DFT results

6-cation-layer rutile (P42/mnm) TiO2(101) slab in vacuum, 2×1 slab, coverage of 7 H2O per 50 Å² on each face by one-shot HSE06 on r2SCAN+rVV10 orbitals and geometries (remark: not checked against measurements; these methods wrongly put other TiO2 phases below rutile) => energy relative to the bulk rutile (P42/mnm) phase and free H2O at 0 K -173.1 meV per cation